First-principles data

Calculations on a neutral missing Sn atom (V_Sn) (site 1 of 4) in hexagonal ZrMn6GaSn5 in P-6m2, hexagonal (39-atom supercell, referenced to the pure elements) with BEEF-vdW (remark: doubtful: it includes the strain energy of another functional's geometry) yield a defect formation enthalpy ΔHf of 2.41 eV.
With r²SCAN, we obtain for neutral O at an interstitial site (O_i) in tetragonal AgIn4AlSe8 in P-42m, tetragonal (28-atom supercell, referenced to the pure elements) a defect formation enthalpy ΔHf of -1.12 eV.